First-principles data

Task: estimate the HISS result for Cd2Pb2SeS3 in C2.
Answer: electron effective mass 0.18 m₀